DFT results

| Compound | Space group | Method | Fixed-lattice dE_CBM/dT at room temperature [meV/K] | Zero-point shift ΔE$_{CBM}$ excluding lattice expansion [meV] | CB edge energy shift ΔE$_c$ at room temperature excluding lattice expansion [meV] |
|---|---|---|---|---|---|
| monoclinic Sr$_3$Al$_2$As$_4$ (strontium aluminum arsenide) | C2/c | r2SCAN meta-GGA | -0.21 | -43 | -86 |